First-principles data

Al$_{2}$B$_{2}$N$_{3}$P(0 1 0) slab (Cm), 4.0 Å thick film | PBEsol | average nearest-neighbor distance 1.657 angstrom | z$_{max}$ − z$_{min}$ of the slab's atomic positions 3.715 angstrom | shortest interatomic contact 1.471 angstrom
CuPt-ordered Ga$_{2}$PAs(11$\bar{2}$0) slab (R3m), 4.0 Å thick film | PBE | ionization potential (IP) 5.40 eV
CoPdSi$_{2}$ (P2$_{1}$) | PBE | cell volume per atom 12.6 Å³ per atom
MgZnF$_{4}$, (100) film, ~13 Å thick ({110} of the parent tetragonal lattice), outermost F replaced by Cl | HSE06@PBE | ionization potential (IP) 7.90 eV